Simulation summary

We ran HSE06 on Ga5AlP4Sb2 [Pmm2] and found that its lowest optical phonon frequency at Γ (imaginary shown as negative) is 54.60 1/cm.
When SrPb2SnO [P4/mmm] is calculated with HSE06 (remark: without LO-TO splitting), the highest-frequency Γ mode without LO–TO splitting is 329 1/cm.
We ran HISS on LaAl2Si2 [P-3m1] (+3% biaxial strain parallel to (0001), zero out-of-plane strain) and found that its calculated E_gap is 0.00 eV.
When Mg2Pd3Si [R-3m] is calculated with HSE06, the density of states within about 0.4 eV of the Fermi energy is 0.201 states/eV per atom.
We ran SCAN on Sr2Pb [Fm-3m] and found that its ΔH_f is -0.72 eV per atom.
When In3PSb2 [I-4m2] is calculated with PET-MAD-S 1.6 (machine-learned potential), the c44 is 31.02 GPa, the ν (Hill average) is 0.295, the empirical-model Hv is 3.515 GPa, the longitudinal sound speed in the polycrystalline material is 3.847 km s⁻¹, the shear sound speed (polycrystalline) is 2.073 km s⁻¹ and the θ_D from elastic constants is 217.9 K.
We ran PBEsol on RhPt2Zn [Cmmm] (remark: without LO-TO splitting) and found that its highest-frequency Γ mode without LO–TO splitting is 232 1/cm.
When La2IrNi [R3m] is calculated with r2SCAN+D3(BJ), the lowest optical phonon frequency at Γ (imaginary shown as negative) is 51.37 1/cm.
We ran PBEsol on antiperovskite Mn3PtN [Pm-3m] (on the lattice of Mn3CuN) and found that its lowest optical phonon frequency at Γ (imaginary shown as negative) is -121.0 1/cm.
When Sn2GePb5 [Pm] (+1.5% biaxial strain in the (001) plane) is calculated with PBEsol, the a-axis length is 8.295 Å, the lattice parameter b is 4.766 Å, the unit-cell parameter c is 8.156 Å, the theoretical density is 7.375 g/cm^3, the mean nearest-neighbor separation is 2.823 Å and the distance from tin to the closest atom in its first coordination shell is 2.825 Å.
When ZrIn3 [I4/mmm] is calculated with PBEsol, the lowest optical phonon frequency at Γ (imaginary shown as negative) is 78.89 1/cm.
When ZrTiPd [I4mm] is calculated with PET-OMat-S (machine-learned potential), the polycrystalline shear modulus in the Voigt-Reuss-Hill approximation is 37.46 GPa, the Young's modulus (Voigt–Reuss–Hill average) is 102.0 GPa, the c11 is 183.0 GPa, the c12 is 81.59 GPa, the c13 is 114.4 GPa and the c33 is 128.7 GPa.
When TiZrSnSe6 [R3] is calculated with HISS+SOC, the calculated E_gap is 0.66 eV.
We ran r2SCAN on ZrAuAl [F-43m] (+1% biaxial strain in the (001) plane) and found that its average volume per atom is 21.0 Å3/atom.
When RbPbSbBr4Cl2 [C2] is calculated with HSE06, the average volume per atom is 40.1 Å3/atom.
We ran r2SCAN on ordered ScTe0.5S0.5 [P6_3/mmc] ((0001) in-plane biaxial strain of -1.2%) and found that its phonon-induced electrical resistivity parallel to the basal plane at 300 K is 27.01 μΩ-cm, its phonon contribution to the c-axis resistivity at 300 K is 56.88 μΩ-cm, its electron-phonon coupling strength λ is 0.153 and its electron MFP at 300 K is 14.10 nm.